DFT results

## Ni3AuSn6 (R-3m), (11-20) surface, 6.4 Å film
v2-sregTM results
density of states within about 0.2 eV of the Fermi energy: 0.598 states/eV per atom

## As₂Cu₂Sr (P4/nmm)
r²SCAN results
density of states within about 0.2 eV of the Fermi energy: 0.341 states/eV per atom

## La2Ir2Cu (Immm), (100) surface, 4.3 Å film
HSE results
remark: doubtful
density of states within about 0.2 eV of the Fermi energy: 0.519 states/eV per atom

## Ta₇V₆ (R3̄m), (101̄1) slab, slab thickness = 8.6 Å
GGA-PBEsol results
density of states within about 0.2 eV of the Fermi energy: 1.292 states/eV per atom

## CoRh (C2/m), (001) slab, slab thickness = 12.9 Å
GGA-PBEsol results
density of states within about 0.2 eV of the Fermi energy: 1.586 states/eV per atom
spin polarisation near the Fermi level: -10.06 %
largest local spin magnetic moment μ_spin: 1.859 μ_B

## GaSrZn (P6₃/mmc)
r²SCAN+SOC results
density of states within about 0.2 eV of the Fermi energy: 0.763 states/eV per atom

## HfFeP (Pnma), (100) surface, 9.3 Å film
r²SCAN results
density of states within about 0.2 eV of the Fermi energy: 0.551 states/eV per atom

## ZrMo4, (100) film, about 7 Å thick ({210} on the underlying cubic axes), with W for the outermost Mo
optPBE-vdW results
density of states within about 0.2 eV of the Fermi energy: 0.900 states/eV per atom

## PtNi2 (C2/m), (100) surface, 11.6 Å film
N12 results
density of states within about 0.2 eV of the Fermi energy: 1.636 states/eV per atom
spin polarisation near the Fermi level: -64.89 %
largest local spin magnetic moment μ_spin: 0.746 μ_B

## Ca₂GeSiZn₂ (P6̄m2), (112̄0) slab, slab thickness = 6.3 Å
HSE results
density of states within about 0.2 eV of the Fermi energy: 0.212 states/eV per atom

## InTi₅, thin film exposing the (010) face, around 12 angstroms thick, outermost titanium swapped out for niobium
LDA (VWN) results
density of states within about 0.2 eV of the Fermi energy: 1.444 states/eV per atom

## Ag₂In₃ (C2/m), (100) slab, slab thickness = 4.5 Å
rev-vdW-DF2 results
remark: doubtful
density of states within about 0.2 eV of the Fermi energy: 0.451 states/eV per atom

## S₂Se₄Sn₂Ta (C2/m)
rev-vdW-DF2 results
density of states within about 0.2 eV of the Fermi energy: 0.244 states/eV per atom

## TaRh2Al, (110) film, about 10 Å thick, with Ga for the outermost Al
N12 results
density of states within about 0.2 eV of the Fermi energy: 0.701 states/eV per atom

## SSc₃Se₂ (Immm), (001) slab, slab thickness = 11.4 Å
MS-B86bl results
density of states within about 0.2 eV of the Fermi energy: 0.467 states/eV per atom

## CuLa₂Si₂Zn (P6̄m2), (112̄0) slab, slab thickness = 4.2 Å
GGA-PBEsol results
density of states within about 0.2 eV of the Fermi energy: 0.875 states/eV per atom

## IrMo₃Pt₂ (P2/m), (100) slab, slab thickness = 4.9 Å
r²SCAN+D3(BJ) results
density of states within about 0.2 eV of the Fermi energy: 0.735 states/eV per atom

## SnTe₂ (P3̄m1), (101̄1) slab, slab thickness = 9.3 Å
optB86b-vdW results
density of states within about 0.2 eV of the Fermi energy: 0.770 states/eV per atom

## TiV₃ (P4/nmm)
r²SCAN results
density of states within about 0.2 eV of the Fermi energy: 1.648 states/eV per atom

## Bi₂CaRh (P4/nmm), (100) slab, slab thickness = 6.8 Å
GGA-PBEsol results
density of states within about 0.2 eV of the Fermi energy: 0.556 states/eV per atom

## Cu₂Y₃ (Cmmm), (110) slab, slab thickness = 12.7 Å
DFT-LDA results
density of states within about 0.2 eV of the Fermi energy: 1.151 states/eV per atom

## Rh5InAl4 (P4/mmm)
GGA-PBEsol results
density of states within about 0.2 eV of the Fermi energy: 0.280 states/eV per atom
VRH shear modulus G: 99.58 GPa
E_Hill: 256.3 GPa
elastic stiffness constant C11: 351.5 GPa
elastic stiffness constant C12: 111.7 GPa
elastic stiffness constant C13: 146.1 GPa

## SrCuRhSb2 (P4/nmm), (100) surface, 4.5 Å film
r²SCAN results
density of states within about 0.2 eV of the Fermi energy: 0.446 states/eV per atom

## Ti3TaIn2 (P4/mmm), (110) surface, 7.0 Å film
GGA-PBEsol results
density of states within about 0.2 eV of the Fermi energy: 1.338 states/eV per atom